Computed values

| compound | symmetry | functional | remark | top optical phonon [cm⁻¹] |
|---|---|---|---|---|
| orthorhombic FeCoB2 | Pmn2_1, no. 31 | PET-OMat-S (machine-learned potential) | without LO-TO splitting | 731 |
| monoclinic TiMoAl4 | P2/m, no. 10 | EAM (force field) | doubtful: it relaxed to a cell whose proportions differ from the given one's by over 8%; without LO-TO splitting | 276 |
| trigonal NiAgIn3 | P3m1, no. 156 | MACE-MPA-0 (machine-learned potential) | without LO-TO splitting | 178 |
| TaNbN | P4/nmm | PET-MAD-S 1.6 (machine-learned potential) | without LO-TO splitting | 609 |
| trigonal Al2AsSb | P3m1, no. 156 | PET-OMat-S (machine-learned potential) | without LO-TO splitting | 343 |
| orthorhombic Ta2AsP | Imm2, no. 44 | DFT-PBE | without LO-TO splitting | 375 |
| hexagonal RhCo | P-6m2, no. 187 | PET-OMat-S (machine-learned potential) | without LO-TO splitting | 256 |
| Pb4SSeTe2 | C2/m | DFT-PBEsol | without LO-TO splitting | 165 |
| trigonal TaMo3N4 | P-3m1, no. 164 | PET-OMAD-S (machine-learned potential) | without LO-TO splitting | 614 |
| ThPd | Pnma | DFT-PBEsol | without LO-TO splitting | 140 |
| hexagonal AgCuAl2 | P-6m2, no. 187 | DFT-PBEsol | without LO-TO splitting | 291 |
| Al5PAs4 | R3m | PET-MAD-S 1.6 (machine-learned potential) | without LO-TO splitting | 441 |
| PtCu4 | R-3m | DFT-PBEsol | without LO-TO splitting | 265 |
| monoclinic MnFe6 | C2/m, no. 12 | MEAM (force field) | without LO-TO splitting | 237 |
| orthorhombic HfTiN | Cmmm, no. 65 | PET-OMAD-S (machine-learned potential) | without LO-TO splitting | 605 |
| orthorhombic TiCrH | Amm2, no. 38 | PET-OMat-S (machine-learned potential) | without LO-TO splitting | 1711 |
| hexagonal Tl2VCS | P-6m2, no. 187 | SevenNet-l3i5 (machine-learned potential) | without LO-TO splitting | 491 |
| orthorhombic Sn3ZnO4 | Pmm2, no. 25 | SevenNet-l3i5+D3(BJ) (machine-learned potential) | without LO-TO splitting | 490 |
| W3SiGe5 | Fmm2 | MACE-MPA-0 (machine-learned potential) | without LO-TO splitting | 299 |
| Ta2Mo | Fmmm | DFT-PBE | without LO-TO splitting | 194 |
| orthorhombic CoPt2Ni | Pmmm, no. 47 | PET-OMat-S (machine-learned potential) | without LO-TO splitting | 225 |
| orthorhombic Sc3In2N5 | Immm, no. 71 | PET-MAD-S 1.6 (machine-learned potential) | without LO-TO splitting | 624 |
| MnVO4 | Pmn21 | MACE-MPA-0 (machine-learned potential) | without LO-TO splitting | 552 |
| LiCuIn4 | I422 | DFT-PBE | without LO-TO splitting | 355 |
| rhombohedral In2Ga3PAs4 | R3m, no. 160 | PET-OMAD-S (machine-learned potential) | without LO-TO splitting | 348 |
| orthorhombic PtNiGeSi | Pmc2_1, no. 26 | DFT-PBEsol | without LO-TO splitting | 391 |
| rhombohedral Al2NP | R-3m, no. 166 | DFT-PBE | without LO-TO splitting | 477 |
| tetragonal GaAl4As5 | I-4, no. 82 | DFT-PBEsol | without LO-TO splitting | 354 |
| Sn3Te2 | P21/m | MACE-MPA-0 (machine-learned potential) | without LO-TO splitting | 116 |
| monoclinic Pb2SSe | C2/m, no. 12 | DFT (LDA) | without LO-TO splitting | 211 |
| melilite-type La2Si3N4O3 | - | MACE-MPA-0 (machine-learned potential) | without LO-TO splitting | 1013 |
| monoclinic Ni3Al4 | C2/m, no. 12 | MEAM (force field) | doubtful: it relaxed to a cell whose proportions differ from the given one's by over 8%; without LO-TO splitting | 399 |